With r2SCAN on r2SCAN+rVV10 geometries, we obtain for a Sn atom (in C6H18N3Sn; bonded to 3 N, and to O of the surface) of the adsorbed product of the step O-H* + Sn(NMe2)4 → O-Sn(NMe2)3* + HNMe2 on In2O3(111) (bixbyite, hydroxylated, bridging OH: 3.4 nm⁻²) (θ = 0.56 nm⁻²) (remark: the product may have lower forms) a Q_Bader of Sn (ground state) of 2.12 e, a Bader atomic charge q(Sn) in the core-hole final state, hole charge counted of 2.33 e and a Bader electron gain ΔN of the adsorbate in response to core ionization (overestimates the transferred charge) of 0.30.
With ωB97X-D3(BJ), we obtain for the gas-phase ligand exchange Ti(N(CH3)2)3Cp + Al(CH3)3 → Ti(N(CH3)2)2(CH3)Cp + Al(N(CH3)2)(CH3)2 a Ti–C internuclear separation for the new bond in the first-listed product of 2.12 Å, a Mayer bond order (MBO) of the newly formed Ti–C bond in the first product of 1.16, a Hirshfeld stockholder charge on the first product's titanium atom of 0.41 e, an Al-N distance (new bond, second product) of 1.78 Å, a Mayer bond order of the new Al-N bond in the second product of 1.14 and a charge on the aluminum centre in the second product by Hirshfeld partitioning of 0.57 e.
With DFT-r2SCAN, we obtain for Al3Sc [Pm-3m, no. 221] (L12, (110)[1-10] shear, remaining stress components relaxed to zero) a minimum phonon frequency over q-points commensurate with a small supercell at a shear strain of 17.5% (excluding acoustic modes at Γ, imaginary given as negative) of 1.78 THz.
Calculations on interstitial O near the interface of amorphous Al2O3 on amorphous InGaZn4O7 (0.1 Å into the amorphous Al2O3 from interface 1, bonded to 2 O at charge +2, bonded to 2 Al + 3 Zn at charge -2) with HISS (remark: one site in one model; not converged with the cell's size; its depth differs with its charge; the same calculation in HSE06 missed its lab check) yield a +2/0 trap level above the valence band edge of amorphous InGaZn4O7 of 1.49 eV.
Calculations on the elementary step HCOOH* → HCO* + OH* on Mo(321) at an I precoverage of 5.4 nm⁻² (1.11 nm² of surface per periodic cell) with RPBE//rev-vdW-DF2 (remark: the layer rearranges into a higher form than its reference, and a lower one may exist; any barrier to entering the layer is left out) yield an apparent activation barrier, referenced to the gas-phase reactant of 1.25 eV.
Calculations on tungsten replacing tantalum in B1 TaC with DFT-r2SCAN (remark: not checked against measurements) yield an isotropic elastic dipole (positive for lattice expansion) of -3.2 eV.
Calculations on the reaction La-O + HBr → La-Br + H-O of one molecule with one La-O bond in a-LaAlO3 (for cleavage of one typical La–O bond of length 2.67 Å, La center bound to 7 O, departing O bound to 1 Al and 3 La, angles at O of 100°, 102° and 103° to the bond) with r2SCAN on r2SCAN+rVV10 geometries (remark: the same calculation in r2SCAN+rVV10 missed its lab check on reaction energies; a learned potential made the glass; other bonds change too; the search is unsure in glasses with a metal; the molecule falls apart with no barrier; includes a lasting rearrangement of the glass) yield an overall reaction energy from the free gas molecule and guest-free glass to the product (negative if downhill) of 0.67 eV.
With DFT-r2SCAN, we obtain for yttrium replacing aluminum complexed with silicon replacing aluminum in wurtzite AlN (energetically preferred configuration in each charge state) (remark: not checked against measurements) a defect relaxation volume in charge state -1 at E_F = E_VBM of 14.2 Å3, a relaxation volume ΔV_rel of the -1 charge state, Fermi energy at the conduction band edge of 7.5 Å3, a ∂E^f/∂ε_biax, (001) plane, tensile ε > 0, q = -1, E_F = VBM of -385 meV/%, a rate of change of the formation energy with uniaxial-stress tensile strain along [100], q = -1, Fermi energy at the valence band edge, lowest value over orientations of -174 meV/% and an upper limit over orientations of the formation energy vs. tensile strain slope, uniaxial stress along [100], charge -1, Fermi energy at the valence band edge of -88 meV/%.
With binary-encounter-Bethe (BEB) theory on Hartree-Fock orbitals with an ωB97M-V threshold, we obtain for gaseous ZnCl2(NH3) (name: amminedichlorozinc) (remark: this method missed its lab check) a peak total electron-impact ionisation cross-section of 12.1 Å².
Calculations on an N atom (bonded to H, C and Si, and to Ta of the surface; one of 2 alike) of intact adsorbed SiH2(NHtBu)2 on distorted form of the adsorbate-free c-TaN(100) surface (θ = 0.65 nm⁻²) with r2SCAN ΔSCF on r2SCAN+rVV10 geometries (remark: not checked against measurements; the thin slab distorts; the surface is metastable, as it has a lower form; the slab is probably too thin, so it may be 0.4 eV off) yield an initial-state part of the N 1s shift (relative to N bonded to H, C and Si in gaseous SiH2(NHtBu)2, after adding the adsorbate-free surface's work function) of 1.96 eV.
With r2SCAN on HSE06 geometries, we obtain for Ba on Hf's site next to F on O's site in monoclinic HfO2 [P21/c] (charge 0, spin 1/2, on the O site with 3 Hf at a mean 2.08 Å, about C1 symmetry, nucleus: Hf with 7 O at 2.00 to 2.76 Å, 2.76 Å from the atom with the most spin) (remark: this charge is never the stable one) a spin-up minus spin-down electron count in the atom's Voronoi cell of -0.009 electrons.
With DFT-r2SCAN, we obtain for an O atom (bonded to 4 In at 2.10 to 2.55 Å) in amorphous In-Zn-O with In:Zn = 5:1 (defect-free, melt-quenched sample 3) (remark: such values missed their lab check; a learned potential made the glass) an electric quadrupole coupling constant C_Q of the O-17 nucleus of 2.96 MHz and an electric field gradient asymmetry parameter of 0.24.
With PBEsol on rescaled r2SCAN geometries, we obtain for a suspended (10-10)-oriented film, 1.2 nm in thickness, of TaSi2 [P6222, no. 180] (17-layer slab, Si-terminated on both sides, outermost Si–Si interlayer spacing 0.66 Å before relaxation, transport along [1-210] at 300 K) (remark: not checked against measurements) a width-normalized ballistic conductance at ΔE_F = -0.2 eV of 3.89 G₀/nm, a width-normalized ballistic conductance at ΔE_F = -0.1 eV of 3.79 G₀/nm, a width-normalized ballistic conductance at ΔE_F = +0.1 eV of 4.74 G₀/nm and a width-normalized ballistic conductance at ΔE_F = +0.2 eV of 4.12 G₀/nm.
With r2SCAN on HSE06 geometries, we obtain for magnesium replacing silicon complexed with chlorine replacing carbon in 4H-SiC [P63mc, no. 186] (4H polytype, charge 0, spin 1/2, on the hexagonal site of C and the quasi-cubic site of Si, about C1 symmetry, nucleus: Si with 3 C at 1.83 Å, 1 Cl at 2.47 Å and 3 Si at 2.61 to 2.64 Å, with the most spin) a spin-up minus spin-down electron count in the atom's Voronoi cell of 0.325 electrons.
Calculations on the etch step (*Ge)GeCl3 + H(g) → *Ge• + GeHCl3(g) (H• breaking the last Ge-Ge back bond; once the site has reacted with 2 Cl2) on Si0.5Ge0.5(100)-(2×1), with one Cl on each dimer atom (at a site with one Ge that starts bonded to Cl at 2.17, Cl at 2.17, Cl at 2.19 and Ge at 2.57 Å, whose 2.57 Å bond breaks, 1.22 nm² cell) with RPBE//r2SCAN+rVV10 (remark: r2SCAN+rVV10 missed its lab check on barriers; a lower path may exist; includes the strain of a crowded layer; one random arrangement of the alloy; semilocal DFT tends to lower or remove radicals' barriers) yield an intrinsic activation barrier (referenced to the adsorbed reactants) of 0.36 eV, an E(TS) − E(separated reactants) of 0.44 eV and an effective barrier (largest energy rise from an earlier to a later state along the pathway, including desorption) of 0.44 eV.
With CCSD(T)//ωB97X-D3(BJ), we obtain for the gas-phase dissociative electron attachment e⁻ + ScPhCl2 → ScPhCl + Cl⁻ (remark: not checked against measurements) a thermochemical threshold at 0 K of 1.85 eV.
Calculations on a C atom (bonded to H and 2 C; C-C 1.38 to 1.43 Å) of intact adsorbed Pt(MeCp)Me3 on bare GaAs(110) (coverage 0.74 per nm²) with PBEsol ΔSCF on r2SCAN+rVV10 geometries (remark: not checked against measurements; partly dissociated, with a bond stretched by over 18%) yield a core-level C 1s binding-energy shift (relative to C bonded to H, 2 C and Pt in gaseous Pt(MeCp)Me3, 1.41, 1.43 and 2.33 Å from its heavy neighbours) of -1.32 eV.
With DFT-r2SCAN, we obtain for Ti5Si3 [P63/mcm] (Mn5Si3-type structure, in shear on (01-10) along [2-1-10], other stresses relaxed) (remark: this method missed its lab check; run without spin, though a magnetic state lies lower at the highest stress) a theoretical shear strength at the first true-stress peak of 22.0 GPa and a ratio of ideal shear strength to shear modulus of 0.241.
Calculations on a hydroxyl's O at interstitial H (charge +1) in amorphous oxide with a metal composition of In:Ga:Zn = 1:2:1 with r2SCAN with half a core hole (remark: such values missed their lab check; a learned potential made the glass; some sites include a lasting rearrangement of the glass) yield a variability (1 SD) of the shift in the intensity-weighted mean energy of the O K-edge absorption across 32 sites of 0.25 eV, a site-matched ΔE_c of the O K edge relative to the pristine host, averaged over 8 sites bonded to 2 Ga of 1.34 eV, a mean O K-edge XAS centroid shift for the 5 sites bonded to 1 Ga and 1 Zn, relative to the same atom in the defect-free structure of 1.30 eV, a mean O K-edge XAS centroid shift for the 3 sites bonded to 2 In and 1 Zn, relative to the same atom in the defect-free structure of 1.28 eV, a mean O K-edge XAS centroid shift for the 5 sites bonded to 1 In and 1 Ga, relative to the same atom in the defect-free structure of 1.67 eV and an averaged shift in the mean absorption energy of the O K edge relative to the same atom without the defect, 3 sites bonded to 1 In, 1 Ga and 1 Zn of 1.23 eV.
With DFT-PBEsol, we obtain for ZrO2:Al (12.5 cat%) in the monoclinic P21/c phase with compensating V_O on 3.12% of sites (in-plane cell vectors of the polar phase's (111) plane scaled by +2% biaxial strain, own orientation of lowest energy, one special quasi-random Zr28Al4O62 cell) (remark: not checked against measurements) an average low-frequency dielectric constant at constant strain of 21.3, a zero-frequency out-of-plane permittivity, strain-clamped, with long axis roughly 55° and twofold axis roughly 55° from the film normal and the normal in the obtuse monoclinic angle of 22.1, a direction-averaged optical permittivity of 5.22, a lowest principal static dielectric constant at constant strain of 17.7, an intermediate principal component of the static permittivity tensor (clamped) of 22.3 and a largest principal static relative permittivity ε^S of 24.0.
Calculations on the reaction S-S + HCl → S-Cl + H-S of one molecule with one S-S bond in a-GeS2 (representative 2.06 Å S–S bond, attacked S with 1 S + 1 Ge neighbours, leaving S with 1 S + 1 Ge at 95° to the bond) with rev-vdW-DF2 on r2SCAN+rVV10 geometries (remark: the same calculation in r2SCAN+rVV10 missed its lab check on reaction energies; a learned potential made the glass) yield an overall reaction energy from the free gas molecule and guest-free glass to the product (negative if downhill) of 0.38 eV.
With r2SCAN on r2SCAN+rVV10 geometries, we obtain for the reaction Ge-Se + HCl → Ge-Cl + H-Se of one molecule with one Ge-Se bond in a-GeSe2 (one bond selected for low E_product, r = 2.4 Å, θ(Ge–Se–Ge) = 79°, nearest neighbors of attacked Ge: 4 Se, of leaving Se: 2 Ge) (remark: barely checked against measurements; a learned potential made the glass; probably about 0.2 eV too low, to judge by coupled cluster on molecules; the highest of 3 saddles) an E_TS (vs. free gas + empty glass) of 0.69 eV and a ΔE‡ relative to the molecule's lowest minimum beside the bond of 0.87 eV.
Calculations on an O atom (neighbours Ga at 1.92 Å (which has 3 O), Zn at 1.92 Å (4 O), Zn at 2.11 Å (4 O), Zn at 2.16 Å (5 O); 2.72 Å from the defect) at an O vacancy holding one H (charge -1; as H on metal; the missing O was bonded to 1 Ga and 2 Zn; nearest metals Ga at 1.5 Å, Zn at 1.5 Å, Zn at 1.9 Å, Zn at 3.1 Å and Zn at 3.2 Å) in amorphous Ga-Zn-O with Ga:Zn = 1:5 with r2SCAN ΔSCF (remark: not checked against measurements; a learned potential made the glass; it may ionize in a larger cell; metals trap two of the electrons, and in HSE06 such forms are almost never as stable as charge +1; without the cell's charged background, about 0.2 eV higher per unit of positive charge) yield an oxygen 1s core-level binding energy minus its mean value in the film without defects of -0.42 eV.
With DFT-r2SCAN, we obtain for Si3Ge (P-4m2) with a substitutional Tl concentration of 7.5×10²⁰/cm³ (2.08% of Si lattice sites) (ordered alloy, periodic neutral dopants, 2Si+2Ge neighbor site, undoped r2SCAN lattice parameters, site sym. mm2, w/o SOC) (remark: not checked against measurements; another form is close in energy, and other methods may prefer it) a spectral weight of the unfolded band at the Fermi surface of 65 %, a Tl-derived fraction of the band at the Fermi level E_F of 9.5 % and a projected weight of the undoped band on the atom to be replaced, at the Fermi surface of 1.4 %.
Calculations on an O atom (bonded to 3 Ga at 1.78 to 1.94 Å) in amorphous In-Ga-O with In:Ga = 1:2 (defect-free, melt-quenched sample 3) with HSE06 on r2SCAN geometries (remark: such values missed their lab check; a learned potential made the glass) yield an electric quadrupole coupling constant C_Q of the O-17 nucleus of 5.20 MHz.
With ωB97M-V//ωB97X-D3(BJ), we obtain for the pre-reactive complex for the protonolysis reaction Sc(NH2)Cl2 + NH3 → Sc(NH2)2Cl + HCl in the gas phase (multiplicity: singlet) (remark: not checked against measurements) a ΔH_298 with respect to the isolated reactants of -133.8 kJ mol⁻¹.
With RPBE on rescaled r2SCAN geometries, we obtain for He trapped at a vacancy of Al in Ru2Al3 [I4/mmm] (the lowest of the inequivalent Al sites) (remark: not checked against measurements) a log₁₀(N_vac/N_host) for a trapped He fraction of 0.5 at T = 100 °C of -35.5, a log₁₀(N_vac/N_host) for a trapped He fraction of 0.5 at T = 400 °C of -19.9 and a log₁₀(N_vac/N_host) for a trapped He fraction of 0.5 at T = 800 °C of -12.6.
With optB88-vdW//rev-vdW-DF2, we obtain for the reaction Ru(cymene)(chd)* → Ru(cyclo[C(C(CH3)2)CHCHC(CH3)CHCH])(chd)* + H* on Ru(0001) precovered with 7.5 O per nm² (1.59 nm² cell, chd: 1,3-cyclohexadiene, cymene: p-cymene) (remark: the same calculation in rev-vdW-DF2 missed its lab check on clean surfaces' barriers; it binds differently on the clean surface) a transition-state destabilisation relative to the clean surface, both energies referenced to the gas (positive = less stable) of 0.62 eV.
Calculations on In on Ga's site next to a vacancy of Ga in β-Ga2O3 [C2/m] (charge -2, spin 1/2, on the Ga site with 4 O at a mean 1.84 Å and the Ga site with 6 O at a mean 2.00 Å, about Cs symmetry, nucleus: Ga with 6 O at 1.91 to 2.11 Å, 1.97 Å from the atom with the most spin, mean of 2 alike) with DFT-HSE06 (remark: the isotropic part lacks core polarization) yield a ⁶⁹Ga isotropic hyperfine coupling of -85.1 MHz and a b(⁶⁹Ga) (axial hf term, A∥ = a + 2b) of -0.67 MHz.
With harmonic transition-state theory on optB88-vdW//rev-vdW-DF2, we obtain for CH2CCHCC(ads) → CH2CCH(ads) + C2(ads) on η2-phase CuAl(001), Al/Cu-terminated, Miller indices referred to axes b < c < a (remark: the same calculation in rev-vdW-DF2 missed its lab check on barriers; the surface itself rearranges) a log10 k_fwd (s⁻¹) at 200 °C of -5.7, a log10 k_fwd (s⁻¹) at 300 °C of -2.5, a log10 k_fwd (s⁻¹) at 400 °C of -0.3 and a log10 of the site-normalized backward rate constant in s⁻¹ at unit coverages, 300 °C of 3.5.
With r2SCAN+rVV10, we obtain for a zero-bias MIM junction of FE Hf0.5Zr0.5O2(001) (Pca2_1) with Mo(110) on both sides (8 cation planes thick, ordered alloy, bcc Mo strained to fit the film, abrupt single-domain model, polarization counted from cubic fluorite, with V in place of all the outermost cations and 1/2 O added for each outermost cation at its top interface, polarized toward the top interface, planes counted from the interface that the polarization points away from) (remark: not checked against measurements) a N(E_F) in cation plane 1 of 0.078 per eV per cation, a N(E_F) in cation plane 2 of 0.0039 per eV per cation, a N(E_F) in cation plane 3 of 0.00020 per eV per cation, a N(E_F) in cation plane 4 of 2.7e-05 per eV per cation, a N(E_F) in cation plane 5 of 0.00016 per eV per cation and a N(E_F) in cation plane 6 of 0.0023 per eV per cation.
With DFT-PBEsol, we obtain for vacancy-mediated zirconium diffusion on the nickel sublattice in Ni [Fm-3m, no. 225] (path: the lowest for long-range travel) (remark: the same calculation in RPBE missed its lab check) a lowest eigenvalue of the saddle-point elastic dipole tensor relative to the orientation-averaged ground state (positive for lattice expansion) of -2.6 eV, an intermediate principal component of the activation elastic dipole, saddle point minus orientation-averaged ground state (positive if it expands the crystal) of 2.6 eV and a largest principal value of the saddle-point elastic dipole tensor relative to the orientationally averaged ground-state dipole tensor (positive for lattice expansion) of 9.4 eV.